Compound  System  Method  Remark  Vacuum-level shift upon adsorption (vs. the adsorbate-free surface) [eV]
AlN(10-10), with one NH2 on each top Al and one H on each top N  adsorbed product of the step N-H* + WF6 → N-WF5* + HF, coverage 1.08 per nm²  r2SCAN on r2SCAN+rVV10 geometries  the product may have lower forms  2.23
hydroxyl-covered monoclinic HfO2(-111) with OH densities of 2.3 nm⁻² (terminal) and 2.3 nm⁻² (bridging)  intact adsorbed HNMe2, surface concentration Γ = 0.76 nm⁻²  r2SCAN on r2SCAN+rVV10 geometries  -  -0.44
low-cristobalite SiO2 (101) facet terminated by single silanols at 4.9/nm²  adsorbed product of the step O-Zr(C5H5)(NMe2)2* + H2O → O-Zr(C5H5)(NMe2)(OH)* + HNMe2 (earlier: ZrCp(NMe2)3 binds at O-H and loses NMe2 as HNMe2), surface concentration Γ = 0.61 nm⁻²  r2SCAN on r2SCAN+rVV10 geometries  the product may have lower forms  -0.56
a-Al2O3 (7.2 F/nm²)  reacted NF3 (split into NO (with O from the slab, with no bond to the surface) and 3 × F (on Al)), surface concentration Γ = 0.90 nm⁻²  r2SCAN on r2SCAN+rVV10 geometries  one small patch, and a learned potential made the glass; the surface is metastable, as it has a lower form; other products may be lower  -1.21
β-Si3N4(0001) with 6.0 NH2 and 6.0 NH per nm²  adsorbed product of the step N-H* + MoCl5 → N-MoCl4* + HCl, coverage 0.67 per nm²  r2SCAN on r2SCAN+rVV10 geometries  the product may have lower forms  2.09
H-terminated Si(110) (one H per top-layer Si atom)  reacted acetylacetone (enol) (turned into C5H9O2 (with H from the slab, on Si)), surface concentration Γ = 0.80 nm⁻²  r2SCAN on r2SCAN+rVV10 geometries  other products may be lower  -0.26
bare monoclinic ZrO2(-111)  reacted H2S (split into SH (on Zr) and H (on O)), coverage 0.75 per nm²  r2SCAN on r2SCAN+rVV10 geometries  other products may be lower  0.03
bare wurtzite ZnO(10-10)  adsorbed product of the step Hf(NEtMe)4 → Hf(NEtMe)3* + NEtMe*, coverage 0.75 per nm²  r2SCAN on r2SCAN+rVV10 geometries  the product may have lower forms  -0.94
clean amorphous InGaZnO4  reacted (3-dimethylaminopropyl)dimethylindium (split into C6H15InN (on O) and CH3 (on In)), surface concentration Γ = 0.86 nm⁻²  r2SCAN on r2SCAN+rVV10 geometries  one small patch, and a learned potential made the glass; other products may be lower  -1.26
clean, dimerized Si0.5Ge0.5(100) with p(2x2) dimer buckling  reacted SiH2I2 (split into H2ISi (on Ge and Si) and I (on Si)), surface concentration Γ = 0.82 nm⁻²  r2SCAN on r2SCAN+rVV10 geometries  one random arrangement of the alloy; other products may be lower  -0.36